Calculated properties

crystal  space group  case  method  remark  result
ordered Hf0.5Zr0.5Se2  Pc, no. 7  -  GGA-PBE  -  mean distance from the Se site to its first shell of neighbours 2.763 Å
indium monoarsenide  -  -2% biaxial strain in the (001) plane  GGA-PBE  -  lowest optical phonon at the zone centre (negative if imaginary) 205.4 cm⁻¹
ordered W0.5Mo0.5Se2  P-6m2, no. 187  +2.25% biaxial strain in the (0001) plane, other dimensions held  PET-OMAD-S+D3(BJ) (machine-learned potential)  -  lowest optical phonon at the zone centre (negative if imaginary) 28.53 cm⁻¹
Cu2PbPAs  P4mm, no. 99  -  PET-OMAD-S (machine-learned potential)  -  elastic constant C11 76.68 GPa; elastic constant C12 40.14 GPa; elastic constant C13 50.09 GPa; elastic constant C33 98.01 GPa; elastic constant C44 -8.48 GPa
Pb2ZrSnO6  P4mm  -  GGA-PBE  -  energy of formation -1.94 eV per atom
TiGe2O6  C2, no. 5  -  GLLB-SC  -  calculated band gap 7.00 eV
Ge5SiN8  Pm  -  PET-OMat-S (machine-learned potential)  -  energy of formation -0.27 eV per atom
palladium nickel germanide PdNiGe2  P21/m, no. 11  +1.5% biaxial strain in the (001) plane  LDA  -  longest distance from Ni to its first shell of neighbours 2.898 Å; strain normal to the (001) plane -1.813 %
lead tin sulfide Pb6SnS7  R-3m, no. 166  -  PET-MAD-S 1.6 (machine-learned potential)  -  volume 26.5 Å³ per atom
MgCrO2  R-3m  -  GGA-PBE  not the ground state; doubtful: it includes the strain energy of another functional's geometry  energy of formation -1.86 eV per atom
intermetallic LaGa3  Pm-3m, no. 221  -  PET-OMat-S (machine-learned potential)  -  bulk modulus 60 GPa
MgRu6As2P2  Amm2, no. 38  +2% biaxial strain in the (001) plane  PET-MAD-S 1.6 (machine-learned potential)  -  volume 14.6 Å³ per atom
Cd2Sb2Te5  P-3m1, no. 164  -  PBE+D3(BJ)  -  volume 29.3 Å³ per atom
ordered AlAs0.5Sb0.5  R3m, no. 160  -2% biaxial strain in the (11-20) plane  TPSS  -  volume 25.8 Å³ per atom
VSnSe4  P-3m1  on the lattice of VSnS4  PBE+D3(BJ)  -  net moment 0.16 μB per atom
manganic chloride  -  2D sheet  GGA-PBE  -  net moment 0.25 μB per atom